DFT results

| compound | symmetry | case | functional | remark | highest phonon wavenumber at q = 0 (without LO–TO splitting) [1/cm] |
|---|---|---|---|---|---|
| tetragonal tetrachlorotitanium | I-42m | - | rVV10 | without LO-TO splitting | 463 |
| monoclinic Be$_{3}$ZnSeTe$_{3}$ | Pm | under biaxial strain of +2% in the (100) plane, other dimensions fixed | PET-OMAD-S (machine-learned potential) | without LO-TO splitting | 501 |